WC predicts that Ba4O3S [P-43m, cubic] (remark: doubtful: it includes the strain energy of another functional's geometry) has an energy of mixing ΔE_mix (reference states: BaO and BaS, both in space group F-43m) of 47.12 meV per atom.